## N2 O1 Si2, (010)-oriented slab, approximately 8 Å thick
r2SCAN+D3(BJ) results
electron affinity χ: 3.17 eV

## HfSn3S4Se4 (space group Pm), sheet, 2 layers
DFT-PBE results
remark: doubtful
electron affinity χ: 5.57 eV

## Al1 In2 P2 Sb1 (010) surface (space group Imm2, #44), 8.6 Å thick film
hybrid DFT (HSE06) results
electron affinity χ: 3.76 eV

## Si3GeSn2 (space group P3m1), (11-20) surface, 6.1 Å film, hydrogen-capped
WC results
electron affinity χ: 3.27 eV